Calculated properties

At the HSE06 with spin–orbit coupling level, electrons as charge carriers in tetragonal Y2MoSiO8 (I-4) shows a Seebeck coefficient at 300 K (doping 1e+18 per cm³) of -679 μV/K, a Seebeck coefficient at 300 K (doping 1e+19 per cm³) of -481 μV/K, a Seebeck coefficient at 300 K (doping 1e+20 per cm³) of -283 μV/K and a Seebeck coefficient at 300 K (doping 1e+21 per cm³) of -94 μV/K.
At the r2SCAN with spin–orbit coupling level, free holes in rhombohedral Y3In3ZrSe8 (R-3m) (remark: The undoped crystal's own electrons and holes change the coefficient by 10 μV/K or more up to 10¹⁸ per cm³ at 300 K, up to 10¹⁹ at 600 K and up to 10¹⁹ at 900 K, and the second set's often at heavier doping and lower temperature too. Those values hang on the gap, and on giving electrons and holes the same relaxation time. r2SCAN usually makes a gap too narrow. HSE06 gives these bands a gap of 0.48 eV) shows a Seebeck coefficient at 300 K (doping 1e+18 per cm³) of 307 μV/K, a Seebeck coefficient at 300 K (doping 1e+19 per cm³) of 143 μV/K and a Seebeck coefficient at 300 K (doping 1e+20 per cm³) of 40 μV/K.